Q: What does DFT-HSE06 give for a Hf atom (bonded to 6 O at 2.04 to 2.24 Å; 3.4 Å from the defect's centre; at the interface) at an O vacancy with added N (charge +3; spin moment 2 μB; 0.1 Å into the amorphous HfO2 from the interface) in a stack of a-HfO2/a-InGa3Zn2O8 stack (remark: one small model of the interface; includes a wider rearrangement of the stack; atoms move off their sites)?
A: The Hf IAO charge (ground state) is 1.60 e.